Calculated properties

When Bi2MgO4 in C2/m, monoclinic is calculated with r2SCAN, the Fröhlich polaron coupling constant αe of conduction-band electrons is 1.91, the Eb of the large electron polaron is 105.0 meV, the large-polaron mass m_pol (electrons) is 0.701 m_e, the Fröhlich αh is 3.44, the Eb of the large hole polaron is 196.0 meV and the effective mass of the large hole polaron is 3.749 m_e. When LiUNbO6 in P21/c, monoclinic is calculated with r2SCAN, the Fröhlich polaron coupling constant αe of conduction-band electrons is 3.32, the Eb of the large electron polaron is 258.2 meV, the Fröhlich αh is 5.67, the high-frequency dielectric constant ε∞ used in the polaron model is 4.43, the static dielectric constant ε0 in the Fröhlich polaron model is 20.5 and the mode-averaged longitudinal polar-optical phonon energy is 75 meV. We ran r2SCAN on Cd2GeSiN4 in I-4 and found that its Fröhlich polaron coupling constant αe of conduction-band electrons is 0.59, its Eb of the large electron polaron is 43.1 meV, its large-polaron mass m_pol (electrons) is 0.255 m_e, its Fröhlich αh is 1.34, its Eb of the large hole polaron is 98.8 meV and its effective mass of the large hole polaron is 1.489 m_e. We ran r2SCAN+rVV10 on icosahedral boron arsenide (B6As) and found that its Fröhlich polaron coupling constant αe of conduction-band electrons is 0.060, its Eb of the large electron polaron is 3.0 meV, its large-polaron mass m_pol (electrons) is 0.337 m_e, its Fröhlich αh is 0.080, its Eb of the large hole polaron is 3.8 meV and its effective mass of the large hole polaron is 0.603 m_e.